NaBaAs (P63/mmc) by GGA-PBEsol => formation energy -0.78 eV/atom
trigonal Ti₂MoVN₄ (P3m1, #156) by HSE => theoretical band gap 0.00 eV
tetragonal FeNi₃Al₄ (P4/mmm, #123), biaxial ε∥ = +1.2%, (100) plane by r²SCAN => lattice constant c 11.52 Å, density 5.973 g/cm³, mean distance to the nearest neighbour 2.473 Å, shortest distance from Fe to its first shell of neighbours 2.444 Å, longest distance from Fe to its first shell of neighbours 2.444 Å, strain normal to the (100) plane -1.144 %
tetragonal Sc₂RhZn (P4/mmm, #123) by PET-MAD-S 1.6 (machine-learned potential) => volume 17.5 Å³/atom